Compound & Space group & Theory & Remark & Formation energy referenced to the Imm2 phases of SnGe$_{2}$SiO$_{8}$ and SnHf$_{2}$SiO$_{8}$ [meV per atom] \\
\hline
Sn$_{2}$HfGe$_{3}$Si$_{2}$O$_{16}$ & Pmm2, no. 25 & DFT-PBE & doubtful: it includes the strain energy of another functional's geometry & 15.28 \\